With transition-state theory on optB88-vdW//r2SCAN+rVV10, we obtain for the reaction [C2H2N3]* + Mo(CO)6 → [C2H2N3]Mo(CO)5* + CO at a full inhibitor layer of 1,2,4-triazole (bound by triazole → C2H2N3* + ½ H2; 5.6 per nm²) on TiN(100) (clean surface) (surface cell area 1.78 nm², p = 10 Pa) (remark: not checked against measurements; from a constrained structure, not a true saddle; with estimated vibrations) an activation energy for reaction out of the adsorbed state from the Arrhenius equation at 250 °C of 1.10 eV, a decadic logarithm of the rate coefficient in s⁻¹ for reaction out of the adsorbed state at 250 °C of 0.0, a log kb (base 10, backward reaction, s⁻¹) at 250 °C of 4.8 and a base-10 logarithm of the reactive sticking coefficient, 250 °C of -10.3.
Calculations on the reaction MoCl5 → MoCl4* + Cl* at a full inhibitor layer of 1,2-ethanedithiol (bound by ethanedithiol → C2H5S2* + ½ H2; 3.4 per nm²), less one molecule per cell, on bare W(110) (1.48 nm² cell, gas at 10 Pa) with transition-state theory on rev-vdW-DF2//r2SCAN+rVV10 (remark: not checked against measurements; an unconfirmed saddle; other bonds change too; the inhibitors move aside, over an unknown barrier; with estimated vibrations) yield an activation energy for reaction out of the adsorbed state from the Arrhenius equation at 400 °C of 0.19 eV, a decadic logarithm of the rate coefficient in s⁻¹ for reaction out of the adsorbed state at 400 °C of 11.8, a log kb (base 10, backward reaction, s⁻¹) at 400 °C of 8.7 and a log10 of forward reaction events per site per second at 400 °C, disregarding the reverse reaction of 4.1.
Calculations on the reaction O-H* + Hf(NMe2)4 → O-Hf(NMe2)3* + HNMe2 (Hf(NMe2)4 = tetrakis(dimethylamido)hafnium) at a full inhibitor layer of isopropanol (bound by iPrOH + OH* → C3H7O* + H2O; 5.0 per nm²), less one molecule per cell, on non-crystalline HfO₂ with 6.7 surface OH groups per square nanometer (surface cell area 1.19 nm², p = 10 Pa) with transition-state theory on rev-vdW-DF2//r2SCAN+rVV10 (remark: not checked against measurements; one patch of a glass that a learned potential made; with estimated vibrations) yield an activation energy for reaction out of the adsorbed state from the Arrhenius equation at 250 °C of 2.59 eV, a decadic logarithm of the rate coefficient in s⁻¹ for reaction out of the adsorbed state at 250 °C of -15.0, a log kb (base 10, backward reaction, s⁻¹) at 250 °C of 9.6 and a base-10 logarithm of the reactive sticking coefficient, 250 °C of -29.3.
Calculations on the reaction O-H* + GaMe3 → O-GaMe2* + CH4 (GaMe3 = trimethylgallium) at a full inhibitor layer of (dimethylamino)trimethylsilane (bound by SiMe3(NMe2) + H* → SiC3H9* + C2H7N; 2.8 per nm²) on non-crystalline SiO₂ with 4.1 surface OH groups per square nanometer (surface cell area 1.45 nm², p = 10 Pa) with transition-state theory on HSE06-D3(BJ)//r2SCAN+rVV10 (remark: not checked against measurements; one patch of a glass that a learned potential made; the slab has a lower form; with estimated vibrations) yield an activation energy for reaction out of the adsorbed state from the Arrhenius equation at 250 °C of 1.62 eV, a decadic logarithm of the rate coefficient in s⁻¹ for reaction out of the adsorbed state at 250 °C of -6.6, a log kb (base 10, backward reaction, s⁻¹) at 250 °C of -6.9 and a base-10 logarithm of the reactive sticking coefficient, 250 °C of -18.7.